Task: estimate the DFT-LDA result for cubic Laves phase LaOs₂.
Answer: density of states within about 0.2 eV of the Fermi level 1.275 states/eV per atom, elastic constant C11 200.7 GPa, elastic constant C12 213.8 GPa and elastic constant C44 9.23 GPa